Within r2SCAN, Co2FeAl in Fm-3m is found to have a reflectance difference between polarizations at 633 nm of 0 points, an imaginary part of the interband dielectric function averaged over 800–2500 nm of 3.7, a ⟨σ_abs⟩/V over the 700–1350 nm band for a small sphere in H₂O of 6.7 μm² per μm³ and a ⟨σ_abs⟩/V over the 400–700 nm band for a small sphere in H₂O of 11.6 μm² per μm³.